At the harmonic transition-state theory on rev-vdW-DF2 level, RuH2(PF3)4(ads) → RuH2(PF3)3(ads) + PF3(ads) on O-covered Ru(0001), initial O coverage 7.5 atoms nm⁻² (periodic surface cell of 1.59 square nanometres) (remark: this method missed its lab check on clean surfaces' barriers; an earlier saddle may be higher; may be too fast, as any rise to the separated fragments isn't counted; further bonds break past the saddle) shows a log10 of the reaction probability per collision from the gas (300 °C, if the layer doesn't block it) of -0.4.

According to harmonic transition-state theory on RPBE//rev-vdW-DF2, the reaction (CH3)2NNH2* → CH3N(CH2)NH2* + H* on Ir(111) precovered with 3.1 acac per nm² (1.61 nm² cell, acac: acetylacetonate) (remark: the layer has a lower arrangement that the search missed; the layer rearranges into a higher form than its reference, and a lower one may exist; the search may have missed a lower arrangement of the layer; may be too fast, as any rise to the separated fragments isn't counted) has a log10 of the reaction probability per collision from the gas (300 °C, if the layer doesn't block it) of -28.3.

At the harmonic transition-state theory on rev-vdW-DF2 level, the reaction HCOOH* → CHOH* + O* on Mo(321) precovered with 1.2 PhEt per nm² (1.67 nm² cell, PhEt: ethylbenzene) (remark: this method missed its lab check on clean surfaces' barriers; any barrier to entering the layer is left out) shows a log10 of the reaction probability per collision from the gas (300 °C, if the layer doesn't block it) of 0.0.

According to harmonic transition-state theory on rev-vdW-DF2, the reaction Co(Me-amd)2* → Co(CH3NC(CH3)NCH2)(Me-amd)* + H* on Co/Si-terminated CoSi(100) precovered with 10.2 H per nm² (1.56 nm² cell, Me-amd: N,N'-dimethylacetamidinate) (remark: this method missed its lab check on clean surfaces' barriers; the barrier may be far too high, as the path may not begin at the reactant's lowest pose; any barrier to entering the layer is left out; may be too fast, as any rise to the separated fragments isn't counted) has a log10 of the reaction probability per collision from the gas (300 °C, if the layer doesn't block it) of 0.0.

At the harmonic transition-state theory on rev-vdW-DF2 level, dissociation of adsorbed O2 into 2 adsorbed O on Rh(111) precovered with 2.5 N,N'-dimethylacetamidinate per nm² (1.57 nm² cell, Me-amd: N,N'-dimethylacetamidinate) (remark: this method missed its lab check on clean surfaces' barriers; any barrier to entering the layer is left out) shows a log10 of the reaction probability per collision from the gas (300 °C, if the layer doesn't block it) of 0.0.